trigonal Ga8TeSe6S (P3m1), neutral Ga-site vacancy (site 2 of 8), 48-atom cell by rVV10 → theoretical largest spacing between adjacent energy levels near the Fermi level 0.255 eV, theoretical energy gap between occupied and unoccupied states 0.000 eV
tetragonal Y2CoNiB2N2 (P-4m2), neutral Co on the N site, 32-atom cell by r2SCAN → mean outward NN displacement Δr around the defect 0.887 Å, max. displacement of host atoms 0.887 Å
cubic Mg3Gd (Fm-3m), neutral Mg on the Gd site, 32-atom cell, Mg-rich by MACE-MPA-0 (machine-learned potential) (remark: not the ground state) → formation energy E_f 0.3 eV
cubic YZrMo4 (F-43m), neutral Y on the Zr site, 24-atom cell by r2SCAN+D3(BJ)-ATM → electronic density of states near the Fermi level (within about 0.4 eV) 0.901 states/eV per atom
cubic Y6In2N (Fm-3m) by PET-OMat-S (machine-learned potential) → lowest optical phonon frequency at Γ (imaginary shown as negative) 59.84 1/cm
Zr7Te (Fm-3m), neutral Te vacancy, 32-atom cell, Zr-rich by PET-OMat-S (machine-learned potential) → formation energy E_f 2.7 eV
Mg4ZnSSe4 (P1) by PBEsol+D3(BJ) → median photon energy of the optical transitions 5.835 eV
hcp gold (P6_3/mmc) by OFR2 → electronic density of states near the Fermi level (within about 0.2 eV) 0.298 states/eV per atom, mean Fermi velocity ⟨v_F⟩ 12.65 10⁵ m/s